{"formula": "V_S–H pair near the amorphous HfO2/1L MoS2 heterointerface", "case": "1.5 Å inside the MoS2 monolayer, measured from interface 1", "xc": "HSE06+D3(BJ)", "remark": "one site in one model; the passivant doesn't stay bonded at the defect; its depth differs with its charge; not checked against measurements", "binding energy (positive if bound) relative to interstitial H 0.2 Å into the amorphous HfO2 (Fermi level at the VBM of monolayer MoS2) [eV]": -0.16, "binding energy (positive if bound) relative to interstitial H 0.2 Å into the amorphous HfO2 (Fermi level at mid-gap of monolayer MoS2) [eV]": 0.03, "binding energy (positive if bound) relative to interstitial H 0.2 Å into the amorphous HfO2 (Fermi level at the CBM of monolayer MoS2) [eV]": 0.42}